Calculated properties

oxygen vacancy near the interface of germanium (001) with GeO2, 5.1 Å into the amorphous GeO2 from interface 2, total charge 0, reaction: Ge-Ge + H2O → Ge-OH + H-Ge by RPBE (remark: one path at one site in one model; may include a change elsewhere in the stack; not checked against measurements) → E_IS relative to neutral site + H2O(g) 0.11 eV, relative energy of the final state (zero: separated neutral site and H2O gas molecule) -0.21 eV
O vacancy near the HfO2/SiO2/Si0.5Ge0.5(001) interface (Si0.5Ge0.5 strained to Si), 0.7 Å into the amorphous SiO2 from interface 1, the upper (001) face of Si0.5Ge0.5 against SiO2, total charge 0, reaction: Si-Si + H2O → Si-OH + H-Si by r2SCAN+rVV10 (remark: one path at one site in one model; not checked against measurements) → E_IS relative to neutral site + H2O(g) -0.38 eV, TS energy referenced to the separated reactants, neutral site and gas-phase H2O 0.43 eV, relative energy of the final state (zero: separated neutral site and H2O gas molecule) -1.67 eV
regular Si-N bond adjacent to the Si4O5N2/Si(001) interface, 0.9 Å into the Si from interface 1, total charge 0, reaction: Si-N + H2O → Si-OH + H-N by r2SCAN+rVV10 (remark: one path at one site in one model; an end point may not be fully relaxed; not checked against measurements) → E_IS relative to neutral site + H2O(g) -0.57 eV, TS energy referenced to the separated reactants, neutral site and gas-phase H2O 3.09 eV, relative energy of the final state (zero: separated neutral site and H2O gas molecule) 0.90 eV
intact Si–O bond near the interface between SiO2 and 4H-SiC(11-20), 0.2 Å into the 4H-SiC from interface 1, total charge 0, reaction: Si-O + H2O → Si-OH + H-O by HSE (remark: one path at one site in one model; may include a change elsewhere in the stack; not checked against measurements) → E_IS relative to neutral site + H2O(g) -0.06 eV, TS energy referenced to the separated reactants, neutral site and gas-phase H2O 3.32 eV